Computed values

| formula | space group | case | method | remark | result | experimental value |
|---|---|---|---|---|---|---|
| NaAlSi7P2 | R3m | - | HSE06 | - | mass density 2.27 g/cm3; energy relative to the most stable decomposition products 76 meV/atom | - |
| Rb₄Pd | P3̄m1, trigonal | - | r2SCAN | - | mass density 2.19 g/cm3; energy relative to the most stable decomposition products 72 meV/atom; cohesive energy of the solid 1.35 eV/atom; density of states at the Fermi energy 0.68 per eV per atom | - |
| KAgTa2Si4O14 | P21 | (100) surface | r2SCAN | - | E_vac − E_VBM 6.47 eV | - |
| Ti₄ON₄ | I4/mmm, tetragonal | - | r2SCAN | - | elastic shear modulus 146 GPa; Young's modulus of elasticity 368 GPa | - |
| InGeTe₂ | P4/mmm, tetragonal | - | r2SCAN | - | atomic volume 28.5 Å^3/atom | - |
| HfGe2N4 | P-3m1 | - | r2SCAN+rVV10 | - | elastic shear modulus 93 GPa; Young's modulus of elasticity 223 GPa | - |
| Mg₂VO₃ | I4/mmm, tetragonal | - | r2SCAN | - | magnetic moment per atom 0.00 Bohr magnetons per atom | - |
| SnTa₂MoSe₃S₃ | P6₃, hexagonal | - | r2SCAN | without LO-TO splitting | highest optical phonon frequency at Γ 380 cm-1 | - |
| BeGeS2Cl2 | I-42d | - | r2SCAN | - | formation energy -1.02 eV/atom | - |
| LaAlTeO₆ | P6̄c2, hexagonal | temperature: 300 | Boltzmann equation in r2SCAN | - | average κL at 300 K (BTE, r2SCAN) 11.59 W m⁻¹ K⁻¹; r2SCAN phonon thermal conductivity κph in the direction of poorest heat conduction at 300 K 11.3 W m⁻¹ K⁻¹; κL,max/κL,min at 300 K (r2SCAN, BTE) 1.04; mean relative phonon linewidth at 300 K (BTE, r2SCAN) 0.91 %; off-diagonal fraction κOD/κL at 300 K (BTE, r2SCAN) 1.90 % | - |
| TcN | F4̄3m, cubic | - | r2SCAN+rVV10 | - | formation energy -0.03 eV/atom | - |
| MgAs₂ | Pna2₁, orthorhombic | - | r2SCAN+rVV10 | - | mass density 3.62 g/cm3; cohesive energy of the solid 3.01 eV/atom | - |
| Sr₂Ca₂As₂O | I4/mmm, tetragonal | - | r2SCAN | - | magnetic moment per atom 0.00 Bohr magnetons per atom | - |
| BaTe₃ | P4̄2₁m, tetragonal | - | r2SCAN+rVV10 | - | magnetic moment per atom 0.00 Bohr magnetons per atom | - |
| Ta₃Co₂Ni₄Zn₃ | P3̄m1, trigonal | - | r2SCAN | - | magnetic moment per atom 0.00 Bohr magnetons per atom | - |
| SiC | P6cc | - | r2SCAN | - | total (electronic + ionic) dielectric constant 8.5 | SiC (phase not stated): static permittivity 10 (at high frequency) |
| Ca2Ni3O8 | C2/m | - | r2SCAN+U+rVV10 | - | atomic volume 10.9 Å^3/atom | - |
| SiTe2O8 | P21 | - | r2SCAN+rVV10 | - | atomic volume 10.6 Å^3/atom | - |
| Hf₄Zr₂Mo₂ON | I4/mmm, tetragonal | - | r2SCAN | - | bulk modulus 173 GPa | - |
| TiWO5 | C2 | - | a learned potential, harmonic, on a structure that the potential relaxed and DFT didn't | - | wavenumber of the lowest-lying q = 0 optical phonon computed with an ML potential (negative for an unstable mode) -42 cm-1; ω_max(Γ) (MLIP, no LO-TO splitting) 1032 cm-1; lowest cell-doubling zone-boundary phonon frequency (MLIP, imaginary modes shown as negative) -111 cm-1; frequency of the most unstable phonon mode with a machine-learned interatomic potential (negative, or 0 if all modes are stable) -111 cm-1; phonon ω_max (MLIP) 1088 cm-1 | - |
| ScMgB₄ | P6/mmm, hexagonal | spin-orbit: if heavy | r2SCAN | - | minimum over directions of the phonon-limited resistivity ρ at 300 K (r2SCAN, with SOC correction if any) 9.44 μΩ·cm; ρ_max/ρ_min over directions (r2SCAN, SOC-corrected where applicable) 1.71; phonon contribution to the resistivity at 77 K from Ziman's formula with the r2SCAN functional and any spin-orbit coupling (SOC) correction 0.36 μΩ·cm; temperature coefficient of the phonon-limited resistivity at 300 K 0.552 % per K; electron transport relaxation time τtr at 300 K (Drude model, r2SCAN, incl. any SOC correction) 20.2 fs; ωp (r2SCAN + SOC correction, if any) 4.71 eV | - |
| Li5V4N8 | P1 | - | PBEsol | - | atomic volume 10.8 Å^3/atom | - |
| Zr₃SnO | Cmcm, orthorhombic | - | r2SCAN | - | elastic shear modulus 54 GPa; Young's modulus of elasticity 144 GPa | - |
| MgMoN₂ | P6₃/mmc, hexagonal | - | r2SCAN | - | bulk modulus 264 GPa | - |